First-principles data

## manganese orthotellurate (01-12) surface (space group R-3, #148)
r2SCAN+U results
surface energy σ: 1.00 J/m²

## Bi3Ca4 (211) surface (space group I-43d, #220)
r2SCAN meta-GGA results
surface energy σ: 0.60 J/m²

## Ag3Sb (space group Fm-3m, #225)
r2SCAN meta-GGA results
mass per unit volume: 9.36 g/cm^3
E_hull (compound itself excluded from the hull): 114 meV per atom
atomization energy per atom: 2.67 eV/atom
N(EF): 0.23 per eV per atom
experiment: Ag3Sb (dyscrasite): density = 9.74 g/cm³ (given as specific gravity)

## hexagonal WC (space group P-6m2)
r2SCAN, harmonic results
r²SCAN maximum phonon frequency ω_max: 756 cm⁻¹
lowest phonon frequency at cell-doubling wave vectors from r2SCAN (negative values denote imaginary modes): 171 cm⁻¹
r2SCAN first phonon gap ω_top/ω_bottom (no gap = 1): 1.86
harmonic vibrational heat capacity per unit volume at 298 K calculated with r2SCAN: 2.771 MJ/(m³·K)